Computed values

Q: What does TM give for Zr2CrTi2Mn in Cmcm?
A: The density of states N(E) averaged over approximately EF ± 0.4 eV is 1.091 states/eV per atom.

Task: estimate the r2SCAN+rVV10 result for a Co-for-Mn substitution in La2MnAuN in P4/mmm, No. 123 (dopant: Co, 25%).
Answer: density of states N(E) averaged over approximately EF ± 0.4 eV 0.626 states/eV per atom, degree of spin polarisation around EF -2.25 %, net μ_spin per cell 11.43 Bohr magnetons and maximum atom-resolved spin moment 3.342 Bohr magnetons

Task: estimate the r2SCAN result for Pd substituting for Ni in ScRhNiZn in F-43m (1 in 8).
Answer: density of states N(E) averaged over approximately EF ± 0.4 eV 0.445 states/eV per atom

Q: What does SG4 give for a neutral Sb-on-Ni antisite in InNiSb in F-43m (24-atom cell) (remark: doubtful)?
A: The density of states N(E) averaged over approximately EF ± 0.4 eV is 0.449 states/eV per atom.